Computed values

monoclinic ZrO2 (P21/c), Sc on Zr's site next to a vacancy of O, charge +2, spin 1/2, on the O site with 3 Zr at a mean 2.09 Å, about C1 symmetry, nucleus: Zr with 7 O at 2.04 to 2.28 Å, 4.66 Å from the atom with the most spin by DD-PBE0 on HSE06 geometries (remark: the isotropic part lacks core polarization) => Zr-91 spin-dipolar hyperfine constant A$_{dip}$ (A∥ = A$_{iso}$ + 2A_dip) -1.26 MHz